{"compound": "non-crystalline SiO2 with 4.1 surface OH groups per square nanometer", "system": "2,2,6,6-tetramethyl-3,5-heptanedione (enol) adsorbed, 1.45 nm² surface unit cell", "method": "HSE06-D3(BJ)//r2SCAN+rVV10", "remark": "not checked against measurements; one patch of a glass that a learned potential made; the slab has a lower form", "non-dissociative adsorption energy (negative if bound) [eV]": -1.34}
{"compound": "non-crystalline InGaZnO4 carrying 6.9 OH per nm² of surface", "system": "O atom (in CH3O; bonded to C, and to Ga of the surface; accepting an H bond from O) of reacted MeOH (split into CH3O (on Ga) and H (on O)), θ = 0.86 nm⁻²", "method": "PBEsol ΔSCF on r2SCAN+rVV10 geometries", "remark": "its lab check passed, but had no case like this; one small patch, and a learned potential made the glass; the surface is metastable, as it has a lower form; other products may be lower", "O 1s BE (vs. E_vac of the adsorbate-free surface, one-point calibration to experiment) [eV]": 536.09, "XPS chemical shift of O 1s from the substrate component [eV]": 1.44}